An In atom (with a share of the trapped electrons; neighbours O at 2.11, 2.25 and 2.32 Å; nearest metal Ga at 3.12 Å; 3.23 Å from the defect) at interstitial H (charge -1; as a hydroxyl; nearest metals Ga at 2.3 Å, Ga at 2.4 Å, Ga at 3.0 Å, Ga at 3.0 Å and Ga at 3.1 Å) in InGaZnO4 in a low-density amorphous state at 5.53 g/cm³ was studied in r2SCAN ΔSCF (remark: not checked against measurements; a learned potential made the glass; metals trap two of the electrons, and in HSE06 such forms are almost never as stable as charge +1; includes a lasting rearrangement of the glass; without the cell's charged background, about 0.2 eV higher per unit of positive charge), where its ΔBE(In 3d) relative to the In mean in the defect-free film equals -0.40 eV.
Within DFT-r2SCAN, a Ga atom (bonded to 4 O; 3.38 Å from the defect) at an O vacancy holding two H (charge 0; as two H on metals; the missing O was bonded to 3 In; nearest metals In at 1.7 Å, In at 2.3 Å, In at 2.3 Å, In at 3.1 Å and In at 3.6 Å) in amorphous InGaZnO_x (In/Ga/Zn molar ratio 10/1/1) (remark: not checked against measurements; a learned potential made the glass; with the core hole its sign may differ) is found to have a Ga 1s binding energy shift in the initial-state approximation, relative to the Ga mean in the pristine film of 0.31 eV and a ΔEB(Ga 1s, initial state) with respect to the same site in the defect-free cell of 0.00 eV.
Within DFT-r2SCAN, a vacant O site near the interface of SiO2 on both polar faces of GaN (3.6 Å into the amorphous SiO2 from interface 1, the Ga face, (0001), of GaN against SiO2, at a site bonded to 2 Si) (remark: one site in one model; a nearby site is lower; a lower state of another sort isn't counted; not converged with the cell's size; the same calculation in HSE06 missed its lab check) is found to have a U_eff = E(q+1) + E(q−1) − 2E(q) at q = +1 of -0.35 eV.
the reaction SiH3SiH2SiH2* → SiH3SiH2* + SiH2* on Si-terminated NiSi2(111) was studied in harmonic transition-state theory on rev-vdW-DF2 (remark: this method missed its lab check on barriers), where its log10 of the forward rate constant in s⁻¹ at 200 °C equals 5.3, its log10 of the forward rate constant in s⁻¹ at 300 °C equals 6.5, its log10 of the forward rate constant in s⁻¹ at 400 °C equals 7.4 and its lg(k_rev/s⁻¹) at 300 °C, site-normalised, unit coverages equals 4.4.
Within HSE06+D3(BJ)//r2SCAN+rVV10, a cluster of 4 Ir atoms on the bare monoclinic HfO2(-111) surface (lowest form found, unreacted with the surface) (remark: the same calculation in r2SCAN+rVV10 missed its lab check) is found to have a binding energy per atom relative to free atoms (positive = bound) of 4.54 eV.
Within r2SCAN+rVV10, the band of the antisymmetric C-H stretch of CH3 bonded to Si (6 modes per cell) at the reacting site after the step O-H* + SiMe3Cl → O-SiMe3* + HCl on hydroxylated (0001) surface of α-Al2O3 at a bridging OH coverage of 15.3 nm⁻² (1.4 nm² cell) (remark: such values missed their lab check in r2SCAN+rVV10; the product may have lower forms) is found to have a lowest harmonic frequency in the band of 3069 cm⁻¹ and a maximum harmonic wavenumber among the band's modes of 3121 cm⁻¹.
Within r2SCAN+rVV10, ZnEt2 adsorbed on hydroxylated wurtzite ZnO(0001), with 5.6 bridging OH per nm² (coverage 0.92 per nm², intact) (remark: not checked against measurements; the slab has an unscreened polarization field; at best metastable, as a reacted form is lower in r2SCAN+rVV10; a bond of the surface opens) is found to have an energy of adsorption, negative when adsorption is favorable of -1.59 eV.
An interstitial boron atom in ruthenium in #194 (most stable site, B next to 6 Ru, B taken from B2H6 with release of H2) was studied in PBEsol on rescaled r2SCAN geometries (remark: the same calculation in r2SCAN missed its lab check on heats of solution), where its solution energy without ZPE correction equals 1.08 eV and its energy of solution corrected for zero-point vibrations using r2SCAN frequencies equals 0.78 eV.
Within optB88-vdW//rev-vdW-DF2, Al(CH3)2ClI adspecies on the Al termination of Al3Ti(110) (remark: the same calculation in rev-vdW-DF2 missed its lab check) is found to have a formation energy relative to Al(s), CH4(g), HCl(g), HI(g) and H2(g) of -2.84 eV.
the aqueous-phase reaction of HF2⁻ with the hydrogen-terminated Si9 cluster of Si(100) that cleaves the SiF-Si bond under the surface dimer (3 further explicit waters, etchant at 1 mol/L, an alternative to the lowest path found, associative path) was studied in ωB97M-V/SMD//B3LYP-D4 (remark: this method missed its lab check; rough, as a constrained structure stands in for a saddle), where its Gibbs free energy barrier at 25 °C (largest rise from the reactants or any preceding minimum) equals 70.2 kJ/mol.
an O vacancy holding two H in amorphous In-Ga-Zn oxide (In:Ga:Zn = 5:1:3) (mean over sites) was studied in HSE06 + transition-state theory with r2SCAN prefactors (remark: a learned potential made the glass; not checked against measurements; a larger cell would probably lower r2SCAN's barrier at most sites), where its log10 hop frequency per second over the lowest barrier taking two H bonded to metals to H2, charge 0, 100 °C equals -1.7, its log10 hop frequency per second over the lowest barrier taking two H bonded to metals to H2, charge 0, 250 °C equals 2.6 and its log10 hop frequency per second over the lowest barrier taking two H bonded to metals to H2, charge 0, 400 °C equals 5.0.
Within HSE06 (partly with r2SCAN force constants) + T-matrix and Boltzmann transport, Cl on N's site in wurtzite GaN in P63mc (charge +2, no free-carrier scattering, averaged over directions) (remark: the same calculation in r2SCAN missed its lab check on dopants that give free carriers; the defect's scattering is probably a little low) is found to have a phononic thermal conductivity at room temperature with 1 × 10¹⁷ defects per cubic centimeter of 238 W/m·K, a phononic thermal conductivity at room temperature with 1 × 10¹⁸ defects per cubic centimeter of 235 W/m·K, a phonon thermal conductivity at room temperature and a defect density of 1 × 10¹⁹ cm⁻³ of 207 W/m·K, a kph (300 K, defect conc. 1e20 cm⁻³) of 123 W/m·K and a phonon thermal conductivity at room temperature and a defect density of 1 × 10²¹ cm⁻³ of 52.2 W/m·K.
The initial uptake of tricarbonyl(trimethylenemethane)ruthenium with no inhibitor on a-MoO3 (4.1 OH/nm², model of Mo native oxide) vs. a-SiO2 (4.1 OH/nm²) (precursor at 10 Pa) was studied in transition-state theory on optB88-vdW//r2SCAN+rVV10 (no better than guessing on published processes) (remark: r2SCAN+rVV10 missed its lab check on sticking probabilities; first steps on ideal surfaces, not a film's selectivity; one patch of a glass that a learned potential made; the reference surface relaxed to a lower form; the slab has a lower form; this approach missed its lab check on selectivity; uptake on oxidised Mo may be too low), where its lg of the uptake rate on surface-oxidised Mo relative to that on SiO2, at 150 °C equals 0.1.
Within scalar-relativistic Hartree-Fock, a pair of neutral Sc and Ir atoms in vacuum (lowest electronic state found, spin-unrestricted) (remark: unlike r2SCAN's) is found to have a net number of unpaired spins at a separation of 0.3 Å of 2.
a pair of neutral Cu and Sn atoms in vacuum (lowest electronic state found, relative to the separate atoms) was studied in scalar-relativistic Hartree-Fock (remark: not checked against measurements), where its interatomic potential at 0.7 Å equals 670.3 eV, its interatomic potential at 0.8 Å equals 412.4 eV, its interatomic potential at 0.9 Å equals 261.4 eV, its interatomic potential at 1 Å equals 166.3 eV, its interatomic potential at 1.1 Å equals 103.0 eV and its interatomic potential at 1.2 Å equals 64.35 eV.
Within optB88-vdW//rev-vdW-DF2, CH3NHCH2(a) → CH3NHCH(a) + H(a) on the W(110) facet (remark: not checked against measurements) is found to have a surface reaction energy ΔE, each adsorbate in its own cell of -0.37 eV.